Computed values

We ran DFT-HSE06 on SiSn (space group P-6m2) (at 2 GPa) and found that its volume is 26.2 Å3/atom. We ran DFT (LDA) on MgYAu2Cd2 (space group P-3m1) (+1.5% biaxial strain in the (0001) plane) and found that its volume is 20.0 Å3/atom. We ran DFT-PBEsol on Cd2HgSeTe2 (space group Cm) and found that its incompressibility is 44 GPa. We ran DFT-r2SCAN on tetragonal Mg2AgGaSe4 (space group I-42m) (+2.25% shear, axes [100] and [001]) and found that its calculated electronic band gap is 1.97 eV. When B1 calcium selenide is calculated with DFT-r2SCAN, the volume is 26.2 Å3/atom. We ran OFR2 on orthorhombic Sc3AlN4 (space group Cmmm) and found that its formation energy is -1.90 eV per atom. We ran DFT-r2SCAN on trigonal Al2Tl2SSe3 (space group P3m1) ((0001) plane strained biaxially by -3%) and found that its a-axis length is 3.612 Å, its lattice parameter c is 15.63 Å, its density is 6.877 g/cm^3, its average nearest-neighbor distance is 2.688 Å, its distance from selenium to the closest atom in its first coordination shell is 2.524 Å and its longest Se–X distance (X = first-shell neighbor) is 2.538 Å. We ran PET-OMat-S (machine-learned potential) on tetragonal GaAl4N2P3 (space group I-4m2) ((001) plane strained biaxially by +1.6%) and found that its lowest Γ-point phonon frequency excluding acoustic modes (imaginary reported as negative) is 94.32 cm^-1.